DFT results

amorphous InGaZnO$_{4}$ cooled from the melt at 270 K/ps, O atom (bonded to 1 In, 1 Ga and 2 Zn; 3.85 Å from the defect) at interstitial H (charge -1; as H on metal; nearest metals Zn at 1.7 Å, In at 1.9 Å, Zn at 2.6 Å, Ga at 2.8 Å and Ga at 3.0 Å)
functional: HSE06 on r2SCAN geometries
remark: such values missed their lab check; a learned potential made the glass; usually not the lowest form at this charge
NQCC C_Q for ¹⁷O: 4.39 MHz